[Ga(NH₂OH)₂(H₂O)₄]³⁺ complex in water, octahedral, singlet, ligand bound by 2 O on N, protonated at amine N ×2; ligand, in any protonation state: hydroxylamine by ωB97M-V/SMD//B3LYP-D4 with no outer waters => Wiberg bond order from Ga to the ligand's O on N 0.52, minimum Ga–water Wiberg bond order 0.36, largest Ga–water Wiberg bond order 0.38